formula; symmetry; system; theory; remark; result
amorphous Ga-Zn oxide (Ga:Zn = 5:1); -; "Ga atom (with a share of the trapped electrons; neighbours O at 1.87, 1.97 and 2.02 Å; nearest metal Ga at 2.54 Å; 1.38 Å from the defect) at an O vacancy holding one H (charge -1; as H on metal; the missing O was bonded to 2 Ga and 1 Zn; nearest metals Ga at 1.4 Å, Ga at 1.8 Å, Zn at 2.8 Å, Ga at 3.2 Å and Ga at 3.3 Å)"; LAK on r2SCAN geometries; "such values missed their lab check; a learned potential made the glass; metals trap two of the electrons"; "quadrupole coupling C_Q of ⁷¹Ga -26.2 MHz; field-gradient asymmetry η 0.63"
monoclinic ZrO2; P21/c; Nb on Zr's site, charge 0, spin 1/2, about C1 symmetry, nucleus: O with 1 Nb at 2.13 Å and 3 Zr at 2.16 to 2.27 Å, 2.13 Å from the atom with the most spin; r2SCAN on HSE06 geometries; the sign means little, as η is near 1; quadrupole coupling eQVzz/h of ¹⁷O 1.13 MHz
buckled-dimer Si₀.₅Ge₀.₅(100)p(2×2) surface without adsorbates; -; "C atom (bonded to F and 2 C; one of 2 alike) of intact adsorbed hexafluorobutadiene, coverage 0.82 per nm²"; r2SCAN ΔSCF on r2SCAN+rVV10 geometries; "its lab check passed, but had no case like this; one random arrangement of the alloy; less sure, as electrons probably drifted into a level that the hole pulls down"; core-level C 1s binding energy (from the vacuum level of the adsorbate-free surface, calibrated to one measured line) 291.88 eV
ZnTe; -; Sb substitutional on Zn, net spin 1 μB at charge +2 and 0 μB at charge +1; DD-r2SCAN; such values missed their lab check; "vertical emission energy if radiative (electron capture at charge +2) 2.10 eV; vertical photoionization energy (electron release from charge +1) 2.47 eV; vertical photoionization energy (hole release from charge +2) 0.39 eV"
Ge(001)-(2×1) with all other surface sites capped by H; -; "reaction GeCl4(g) → GeCl3* + Cl* (dissociative adsorption; GeCl3 goes to the Ge atom and Cl to the Sn atom) at the two atoms of one dimer (bare Ge and bare Sn), 2.56 nm² cell"; r2SCAN+rVV10; the saddle covers only part of the step; "zero-point correction to the activation barrier (from the adsorbed state) -0.03 eV; zero-point correction to the transition-state energy (relative to the separated reactants) -0.02 eV"
H-covered 4H-SiC(0001) face (H:Si = 1:1 in the top layer) after 1.0 H per nm² are replaced by Cl; -; reaction H(surface) + HCl(g) → Cl(surface) + H2(g), 0.98 nm² cell; RPBE//r2SCAN+rVV10; "r2SCAN+rVV10 missed its lab check on metals; on the hexagonally stacked one of this polytype's two terraces"; mean reaction energy (from zero up to this coverage) -0.62 eV
CaF2; Fm-3m; Na on Ca's site next to interstitial F, charge 0; r²SCAN; such values missed their lab check, which had only other elements; "initial-state F 1s binding-energy shift from the perfect crystal (one atom 3.2 Å from the defect's centre) -0.37 eV; initial-state Ca 2p binding-energy shift from the perfect crystal (one atom 3.4 Å from the defect's centre) 0.19 eV; initial-state Ca 2p binding-energy shift from the perfect crystal (mean over 2 atoms 3.6 Å from the defect's centre) 0.00 eV; initial-state F 1s binding-energy shift from the perfect crystal (mean over 2 atoms 3.8 Å from the defect's centre) 0.12 eV; initial-state F 1s binding-energy shift from the perfect crystal (one atom 4.0 Å from the defect's centre) 0.08 eV; initial-state F 1s binding-energy shift from the perfect crystal (one atom 4.1 Å from the defect's centre) 0.57 eV"
interstitial oxygen close to the interface of a-HfO₂ on 1L MoS₂; -; 0.2 Å into the monolayer MoS2 from interface 2, bonded to 1 Hf + 1 S at charge 0, bonded to 1 H + 2 Hf at charge -2; TASK; "one site in one model; the defect moves or rebonds away from this site; its depth differs with its charge; the same calculation in HSE06 missed its lab check"; effective correlation energy U (charge -1) -0.29 eV
subsurface interstitial H under the Al-terminated γ-TiAl(110) surface; -; indices of the four-atom cell, the most weakly bound atom of an adsorbed layer of 10.2 H atoms/nm² (7 per cell), with the others left on the surface, most stable site up to 2.15 Å deep; rev-vdW-DF2; -; "height of H above the clean surface's top atoms -2.75 Å; distance from H to the nearest Ti 1.97 Å; distance from H to the nearest Al 2.07 Å; distance from H to the nearest other H of the layer 2.73 Å; Bader charge of H -0.89 e"
intergranular diffusion of P along the Σ9 (114)[1-10] symmetric tilt boundary in bcc Mo; -; -; r²SCAN; this method missed its lab check; "activation energy including any defect formation (along [1-10]) 1.57 eV; activation energy including any defect formation (along [22-1]) 3.42 eV; activation energy in the easiest direction minus the bulk's -2.47 eV; activation energy in the easiest direction minus the bulk's, plus the segregation energy -4.59 eV"
AlCl3 adsorbed on Ni(111); -; -; r2SCAN+rVV10//rev-vdW-DF2; "the same calculation in rev-vdW-DF2 missed its lab check on binding energies; some starts fell apart, so it may be short-lived"; "harmonic free energy of adsorption at 10 Pa (200 °C) -1.03 eV; harmonic free energy of adsorption at 10 Pa (300 °C) -0.78 eV; harmonic free energy of adsorption at 10 Pa (400 °C) -0.55 eV"
GaN; -; complex of an As substitutional on N and a P substitutional on N, charge +1, spin 1/2, about C1 symmetry, nucleus: Ga with 3 N at 1.92 Å and 1 As at 2.35 Å, 2.35 Å from the atom with the most spin; PBEsol on HSE06 geometries; -; "quadrupole coupling eQVzz/h of ⁶⁹Ga 27.7 MHz; net spin on the atom (in its Voronoi cell) 0.064 electrons"
cubic Y₂O₃; Ia-3, no. 206; complex of a Hf substitutional on Y and an Y vacancy defect, charge -1, spin 1/2, on the Y site with 6 O at a mean 2.28 Å and the Y site with 6 O at a mean 2.28 Å, about C1 symmetry, nucleus: O with 4 Y at 2.26 to 2.33 Å, 2.79 Å from the atom with the most spin; HSE; this charge is never the stable one; "principal ¹⁷O hyperfine value (smallest in size) 0.95 MHz; principal ¹⁷O hyperfine value (middle in size) 0.99 MHz; principal ¹⁷O hyperfine value (largest in size) -20.6 MHz; core-polarization part of the isotropic ¹⁷O hyperfine coupling 5.94 MHz"
Si(110), with one H on each top Si atom; -; "etch step (*Si)(*SiH)Si(OH)2 + HF(g) → (*SiH)SiF(OH)2 + *SiH (HF breaking the Si-Si back bond; once the site has reacted with 1 H2O), 1.25 nm² cell"; r2SCAN+rVV10; so low a frequency is only rough; lower bound on the transition state's imaginary frequency 140 cm-1
H interstitial defect in amorphous SnO₂; -; -; DD-PBE0; "a learned potential made the glass; not checked against measurements"; standard deviation over sites of the transition level (+1/-1, counting only the hydride at -1) 0.28 eV
SiH₂I₂(ads) → SiH₂I(ads) + I(ads) on Si-terminated IrSi(011), axes b < a < c, at an Si precoverage of 7.6 nm⁻²; -; 1.57 nm² cell; optB88-vdW//rev-vdW-DF2; "the same calculation in rev-vdW-DF2 missed its lab check on clean surfaces' barriers; DFT didn't follow the whole path"; "activation barrier from the adsorbed reactant 0.12 eV; energy of the transition state relative to the gas-phase reactant -0.58 eV"